First-principles data

With DFT (r2SCAN), we obtain for Al2 Pd3 Zn1 in P4/mmm, #123 a mean interband ε2 from 800 to 2500 nm of 15.
With DFT (r2SCAN), we obtain for MgMn5S8 in I-4m2 a magnetisation of 0.21 T and a spin polarisation at Fermi level of 10 %.
With DFT (r2SCAN), we obtain for Al5 Na17 O16 in Cm, #8 an electron mass (along b) of 0.43 m_e, an electron mass (at 11° from the normal to the ab plane) of 0.44 m_e and an electron mass (at 11° from a) of 0.45 m_e.
With r2SCAN+rVV10, we obtain for Au1 Ba1 La1 Se3 in P2₁/m, #11 a mean electron effective mass of 0.50 electron masses.
With DFT (r2SCAN), we obtain for Nb2 Pt5 Rh5 in C2/m, #12 a field gradient Vzz (Nb) of 2.65 ×10²¹ V/m², a field gradient's asymmetry (Nb) of 0.12, a quadrupole coupling size (Nb) of 20.5 MHz and a highest NQR line (Nb) of 3.42 MHz.
With DFT (r2SCAN), we obtain for C1 Mn2 in Pnnm, #58 a formation energy of -0.08 eV per atom.
Calculations on Ca2 Si2 Zn1 in C2/m, #12 with DFT (r2SCAN) yield an electrons per atom (filled shells, Zn 3d) of 9.9, a band centre from the Fermi level (filled shells, Zn 3d) of -7.88 eV, an electrons per atom (filled shells, Si 3p) of 3.9 and a band centre from the Fermi level (filled shells, Si 3p) of -2.62 eV.
Calculations on Al1 Cu1 Ti2 in P4/mmm, #123 with DFT (r2SCAN) yield a reflectance (450 nm) of 48 %, a reflectance (550 nm) of 48 %, a reflectance (633 nm) of 48 % and a reflectance (650 nm) of 49 %.